Computed values

RPBE run on tetragonal ZrVSi (001) [P4/nmm, #129] finished: RPBE-calculated hydrogen adsorption energy ΔE_H* = -0.55 eV, RPBE-calculated sulfur adsorption energy ΔE_S* = -2.69 eV, hydrogen adsorption energy minus sulfur adsorption energy calculated with the RPBE functional = 2.14 eV
RPBE run on RhSi [Pnma], (011) surface finished: RPBE-calculated hydrogen adsorption energy ΔE_H* = -0.16 eV, RPBE-calculated oxygen adsorption energy ΔE_O* = 0.44 eV, hydrogen adsorption energy minus oxygen adsorption energy calculated with the RPBE functional = -0.60 eV
RPBE run on CaAg [Cmcm], (010) surface finished: RPBE-calculated hydrogen adsorption energy ΔE_H* = -0.15 eV, ΔE_ads(OH) at the RPBE level = -1.65 eV, ΔE(*H) − ΔE(*OH) (GGA-RPBE) = 1.51 eV
RPBE run on orthorhombic KPd5As3 [Cmcm, #63] (remark: −0.08 eV on another face) finished: RPBE-calculated hydrogen adsorption energy ΔE_H* = -0.59 eV
RPBE run on orthorhombic Ce2Ni5Cu5 (001) [Pmmm, #47] finished: RPBE-calculated hydrogen adsorption energy ΔE_H* = -0.58 eV, RPBE-calculated sulfur adsorption energy ΔE_S* = -2.68 eV, hydrogen adsorption energy minus sulfur adsorption energy calculated with the RPBE functional = 2.09 eV
RPBE run on orthorhombic Cu2NiO3 (001) [Pmmn, #59], slab: large (remark: relaxed again to a volume 9% larger than its try's) finished: RPBE-calculated hydrogen adsorption energy ΔE_H* = -0.524 eV
RPBE run on cubic Ac2ZnIn (110) [Fm-3m, #225] finished: RPBE-calculated hydrogen adsorption energy ΔE_H* = -0.468 eV, ΔE_ads(CO) at the RPBE level = -0.72 eV, ΔE(*H) − ΔE(*CO) (GGA-RPBE) = 0.25 eV
RPBE run on tetragonal Fe3Rh4Ge (112) [P4/mmm, #123] finished: RPBE-calculated hydrogen adsorption energy ΔE_H* = -0.54 eV, RPBE-calculated sulfur adsorption energy ΔE_S* = -1.878 eV, hydrogen adsorption energy minus sulfur adsorption energy calculated with the RPBE functional = 1.34 eV